Simulation summary

a-In–Ga–Zn–O with cation ratio In:Ga:Zn = 3:2:1, O atom (neighbours Ga at 1.99 Å (which has 5 O), In at 2.08 Å (5 O), In at 2.13 Å (5 O), In at 2.63 Å (6 O); 2.96 Å from the defect) at an O vacancy (charge +1; the missing O was bonded to 1 In, 1 Ga and 1 Zn; nearest metals In at 2.2 Å, Ga at 2.5 Å, Zn at 2.6 Å, Zn at 2.7 Å and In at 3.4 Å) / LAK on r2SCAN geometries (remark: not checked against measurements; a learned potential made the glass; it may ionize in a larger cell; this form is never the stable one in HSE06) / isotropic hyperfine interaction constant of the ¹⁷O nucleus: -62.3 MHz / ¹⁷O hyperfine tensor eigenvalue closest to zero: -57.0 MHz / intermediate-magnitude ¹⁷O A-tensor principal component: -57.4 MHz / ¹⁷O hyperfine tensor eigenvalue of greatest magnitude: -72.3 MHz
H-terminated Si(001)-(2×1) except at the reaction site, reaction GeH3* + H* → GeH2* + H2(g) (elimination from an adsorbed fragment; the group's H leaves with the other site's H) at the two atoms of one dimer (Ge-GeH3 and Ge-H), 2.36 nm² surface cell / transition-state theory on HSE06-D3(BJ)//r2SCAN+rVV10 (remark: not checked against measurements; may be too high, as the path was followed without spin) / log10(k/s⁻¹) at 400 °C: -1.9 / log10(k/s⁻¹) at 600 °C: 1.8 / log10(k/s⁻¹) at 800 °C: 4.2 / log10(k/s⁻¹) at 1000 °C: 5.8
Si(001)-(2×1) with no spectator adsorbates around the reaction site, reaction SiH2CH3* → SiH(CH3)* + H* (decomposition of an adsorbed fragment; the group's H moves to a surface Si atom that is bonded to its site, and its Si atom bonds to a surface Si atom that is bonded to its site) at neighbouring atoms of two dimers in one row (Si-SiH2CH3 and Si-H), 2.36 nm² surface cell / r2SCAN+rVV10 (remark: not checked against measurements; a bare dimer is flat rather than buckled in some state; a structure isn't fully relaxed; its electronic state is in doubt) / reaction energy into the product at the optimal site identified: -0.90 eV
bare m-ZrO2(001) with adsorbed HF, coverage 0.93 per nm², reacted: split into F (on Zr) and H (on O), 1 F-H bond opened / r2SCAN+rVV10 (remark: not checked against measurements; the surface is metastable, as it has a lower form) / reaction energy for chemisorption from the gas, with reaction at the surface (negative = exothermic): -3.00 eV
α-quartz SiO2 (space group P3221), N on O's site, charge -1, C1 symmetry, local vibrational mode: the only one, an asymmetric Si-N-Si stretch / RPBE at r2SCAN's lattice (remark: its lab check passed, but had no case like this) / harmonic wavenumber: 1277 cm-1
low-density a-InGaZnO4 (ρ = 5.24 g/cm³), O atom (bonded to 2 In and 1 Zn; to 3 In and 1 Zn without the defect; 2.11 Å from the defect) at an O vacancy holding one H (charge +1; as H on metal; the missing O was bonded to 2 In and 2 Zn; nearest metals Zn at 1.7 Å, In at 2.3 Å, Zn at 2.4 Å, In at 2.8 Å and Zn at 4.3 Å) / LAK on r2SCAN geometries (remark: such values missed their lab check; a learned potential made the glass; includes a lasting rearrangement of the glass) / nuclear quadrupole coupling constant C_Q of ¹⁷O: 5.26 MHz
gaseous W(vinyl)Cl5 / PBE0-D3(BJ) / d_W-C (central atom-ligand bond): 2.094 angstrom / closest W-Cl separation between the central atom and its ligands: 2.275 angstrom / longest W–Cl distance from central atom to ligand: 2.316 angstrom / central W atomic charge from intrinsic atomic orbitals: 1.38 e / q_Bader(W), central atom: 2.53 e
single Ir atom on freestanding 1H-MoSe2 monolayer with two adjacent Se column vacancies (four Se atoms missing), at its final position after adsorption / r2SCAN+rVV10 / Ir Bader charge: -0.39 e / site-projected moment of Ir (Hirshfeld scheme): 0.22 Bohr magnetons / total magnetisation: 1 Bohr magnetons / shortest Ir-Mo distance: 2.37 angstrom / shortest Ir-Se distance: 2.53 angstrom
clean molybdenum (110) surface, reaction [C4H7O]* + Mo(cht)(CO)3 → [C4H7O]Mo(cht)(CO)2* + CO (Mo(cht)(CO)3 = tricarbonyl(cycloheptatriene)molybdenum) at a full inhibitor layer of butanal (bound by butanal → C4H7O* + ½ H2; 5.9 per nm²), less one molecule per cell,, lateral cell area 1.54 nm², under 10 Pa of gas / transition-state theory on optB88-vdW//r2SCAN+rVV10 (remark: not checked against measurements; a spectator ligand has slipped on or left its metal; an unconfirmed saddle; with estimated vibrations) / Arrhenius activation energy referenced to the adsorbed state at 250 °C: 2.82 eV / log10[k(250 °C)/s⁻¹] for the adsorbed precursor state reacting: -17.5 / log10 of the reverse rate constant in s⁻¹ at 250 °C: 1.0 / log10 of the reaction probability per impingement at T = 250 °C: -28.8
NiAs-type RhTe / DFT (PBEsol) / a: 4.0086 angstrom / unit-cell edge length c: 5.6022 angstrom; vs expt.: a = 3.987, c = 5.661 Å (NiAs type, 298 K)
the reaction SiBrI* → SiBr* + I* on Si-terminated C54-TiSi2(111) / rev-vdW-DF2 (remark: not checked against measurements) / surface reaction energy ΔE, each adsorbate in its own cell: -0.14 eV
amorphous ZrO2/amorphous SiO2 heterostructure, O atom (bonded to 3 Zr at 2.04 to 2.13 Å; 5.3 Å into the amorphous ZrO2 from the interface) in a stack / r2SCAN ΔSCF on HSE06 geometries (remark: atoms' shifts narrowly missed their lab check; one small model of the interface) / ΔBE(O 1s) vs. the amorphous ZrO2 interior mean: 0.27 eV
w-AlN:Sc with Sc at 16.7% of cation sites, filling adjacent (0001) cation layers successively, σ = 0, Al40Sc8N48 supercell / DFT (LDA) / ε⊥^S (static, E ⊥ c): 9.11 / static dielectric constant along c at fixed strain: 10.55
amorphous Al2O3 surface with an OH density of 7.2 nm⁻², reaction Mo(CO)6 → Mo(CO)5* + CO at a full inhibitor layer of butyl(dimethylamino)dimethylsilane (bound by SiMe2(nBu)(NMe2) + H* → SiC6H15* + C2H7N; 2.7 per nm²), lateral cell area 1.11 nm², under 10 Pa of gas / transition-state theory on optB88-vdW//r2SCAN+rVV10 (remark: not checked against measurements; from a constrained structure, not a true saddle; one patch of a glass that a learned potential made; the final products' energy is unknown; the slab has a lower form; with estimated vibrations) / log10 of the net rate per site in s⁻¹ at 150 °C, ignoring competing reactions: -63.1 / log10 of the net rate per site in s⁻¹ at 250 °C, ignoring competing reactions: -51.1 / log10 of the net rate per site in s⁻¹ at 350 °C, ignoring competing reactions: -42.9
intermediate complex in the ligand exchange WOCl4 + BH3 → WH(O)Cl3 + BH2Cl in the gas phase, 2S+1 = 1, both reactant-side and product-side bonds present / ωB97X-D3(BJ) / ΔS(298 K, 1 bar) relative to separated reactants: -147.7 J/(mol K) / W–B bond length (additional bond between the reactants): 2.70 angstrom / MBO(W–B) for the additional bond between reactants 1 and 2: 0.20 / sum of Hirshfeld charges on the atoms of the first reactant: 0.16 e
gas-phase reaction SiMe3(NEtMe) → SiMe2(NEtMe) + Me / r2SCAN-D4//PBE0-D3(BJ) / enthalpy of bond dissociation at 298 K: 346.6 kJ/mol
a-In–Ga–Zn–O with cation ratio In:Ga:Zn = 1:1:2, O atom (bonded to 2 In and 2 Zn; 2.80 Å from the defect) at an O vacancy holding one H (charge +1; as H on metal; the missing O was bonded to 1 In and 3 Zn; nearest metals Zn at 1.8 Å, In at 2.1 Å, Zn at 2.3 Å, Zn at 2.5 Å and Zn at 3.6 Å) / DFT (r2SCAN) (remark: such values missed their lab check; a learned potential made the glass) / nuclear quadrupole coupling constant C_Q of ¹⁷O: -3.53 MHz / asymmetry parameter of the nuclear quadrupole interaction: 0.76
adsorbed O atom on the bare (100) surface of TiN, areal density of adsorbates: 0.86 nm⁻² / r2SCAN+rVV10 (remark: a bond of the surface opens) / shortest bond from adsorbate O to surface Ti: 1.64 angstrom
clean (2×1)-reconstructed Si0.25Ge0.75(001), reaction GeH4(g) → GeH3* + H* (dissociative adsorption) at the two atoms of one dimer (bare Si and bare Si), 2.51 nm² surface cell / transition-state theory on HSE06-D3(BJ)//r2SCAN+rVV10 (remark: r2SCAN+rVV10 missed its lab check on barriers; one random arrangement of the alloy) / log10 of the rate in s⁻¹ per unoccupied site for gas-phase reactant at 1 Torr crossing the barrier at 300 °C: 3.3 / log10 of the rate in s⁻¹ per unoccupied site for gas-phase reactant at 1 Torr crossing the barrier at 400 °C: 3.3 / log10 of the rate in s⁻¹ per unoccupied site for gas-phase reactant at 1 Torr crossing the barrier at 500 °C: 3.2 / log10 k (s⁻¹) for barrier crossing from the adsorbed state, 300 °C: 9.3 / log10 k (s⁻¹) for barrier crossing from the adsorbed state, 400 °C: 9.7 / log10 k (s⁻¹) for barrier crossing from the adsorbed state, 500 °C: 10.0
O + Cd system (two neutral atoms in free space), lowest-energy electronic solution found, head-on encounter, energy as ECM / scalar-relativistic Hartree-Fock (remark: not checked against measurements) / distance of closest approach at 1 eV: 1.772 angstrom / distance of closest approach at 3 eV: 1.621 angstrom / distance of closest approach at 10 eV: 1.385 angstrom / distance of closest approach at 30 eV: 1.146 angstrom / distance of closest approach at 100 eV: 0.884 angstrom / distance of closest approach at 300 eV: 0.664 angstrom
substitutional Mn at the Al site of the Σ5 (310)[001] symmetric tilt grain boundary in CsCl-type RuAl, on an Al site at a distance of 2.6 Å from the grain boundary plane, 1 solute atom per 0.84 nm² of boundary / DFT (r2SCAN) (remark: not checked against measurements) / impurity segregation energy with respect to a substitutional lattice site in bulk RuAl (negative if bound): 0.23 eV
HfO2 in the antipolar Pbca phase with Y substituting on 6.25% of cation sites and O-site vacancies on 1.56% (compensating) plus 1.56% (uncompensated) of O sites, fully relaxed, single Hf30Y2O62 SQS / r2SCAN+rVV10 / cell volume normalized per cation site: 33.24 Å^3
polar orthorhombic (Pca21) HfO2 with Ti on 6.25% of the cation sites, (001) film at -2% biaxial strain, one quasi-random Hf30Ti2O64 cell, single domain, axis 1 the long one and 3 along the polarization as counted from fluorite / r2SCAN+rVV10 (remark: not checked against measurements) / piezoelectric stress constant e33: -0.76 C/m² / piezoelectric stress constant e31: -1.10 C/m² / piezoelectric stress constant e32: -1.62 C/m² / piezoelectric stress constant e15: -0.10 C/m² / piezoelectric stress constant e24: 0.83 C/m²
fcc Au, vacancy-mediated Ge diffusion on the Au sublattice, path: the lowest for long-range travel / DFT (r2SCAN) (remark: a rival form or path lies close; the same calculation in PBEsol missed its lab check) / pressure derivative of the migration barrier, dE_m/dP: 2.2 Å^3 / lowest slope of migration energy vs. tensile biaxial strain in the (111) plane among hop orientations: -41 meV/% / maximum ∂Em/∂ε_biax over orientations, (111) plane, tensile strain positive: 30 meV/% / (∂Em/∂ε)_min over orientations, uniaxial stress along [100], tension positive: -30 meV/% / upper limit over orientations of the slope of hopping barrier versus tensile strain, uniaxial loading along [100]: 13 meV/%